Simulation summary

crystal  space group  case  functional  remark  work function [eV]
Nb8Pt  -  (110)-oriented slab, thickness of about 14 Å, with substitution of the outermost Nb by Mo  DFT-HSE06  -  4.74
HT-TiPtGe (010) surface  Pnma  slab thickness = 5.8 Å  DFT-r2SCAN  -  4.55
IrCu3  R-3m  (11-20) surface, 7.8 Å film  DFT-PBEsol  -  4.57
CuBiO3  -  (100) film, about 10 Å thick (on the ordered crystal's own axes)  HSE12  doubtful: this k-mesh is coarse for a metal  5.66
tetragonal CaCo4In6 (001) surface  I-42m  slab thickness = 9.5 Å  vdW-DF-C09  -  4.18
SbTeCl  P3m1  sheet, 3 layers  r2SCAN+D3(BJ)  doubtful  6.92
orthorhombic YbAuIn2 (001) surface  Cmcm  slab thickness = 7.5 Å  DFT-r2SCAN  -  4.06
CaMg3Zn  P21/m  (010) surface, 8.5 Å film  DFT-PBEsol  -  3.39